## VNi3Se4 (P-43m, #215), platinum at the nickel position, 1 in 12
MACE-MPA-0 (machine-learned potential) results
ΔE_sub: 0.3 eV

## Ni3Cu (P4/mmm), (110) surface, 5.2 Å film
r2SCAN+rVV10 results
specific surface energy: 2.7 J m⁻²

## ordered InP0.5As0.5(110) surface (Pmn2_1, #31), 8.2 Å film
optB86b-vdW results
remark: doubtful: it includes the strain energy of another functional's geometry
specific surface energy: 0.8 J m⁻²

## MnAl2Ga (P4_2/mnm, #136)
MACE-MPA-0 (machine-learned potential) results
Debye temperature (elastic): 445.9 K